Simulation summary

At the transition-state theory on rev-vdW-DF2//r²SCAN+rVV10 (no better than guessing on published processes) level, the initial uptake of (2,4-dimethylpentadienyl)(ethylcyclopentadienyl)ruthenium after the inhibitor butanal (100 Pa; a full layer wherever it stays) on bare Ru(0001) vs. a-SiO₂ (4.1 OH/nm²) (at 10 Pa precursor) (remark: this method missed its lab check on sticking probabilities; first steps on ideal surfaces, not a film's selectivity; one patch of a glass that a learned potential made; the limits are for a further step that takes 1 s or no time; the slab has a lower form; this approach missed its lab check on selectivity; uptake on Ru(0001) may be too high; uptake on SiO2 is rough) shows a lower limit of log_10[R_uptake(Ru(0001))/R_uptake(SiO₂)] at 150 °C of -13.1 and an upper limit of log10 of the uptake rate on Ru(0001) over that on SiO₂ at 150 °C of -3.7.